compound	symmetry	functional	bulk modulus [GPa]
Mg6TcO8	Fm-3m	r²SCAN	144